Computed values

- Fe₁₆Nb₁₅Sb₁₆ (space group P4̄2m): DFT (r2SCAN) bulk modulus 162 GPa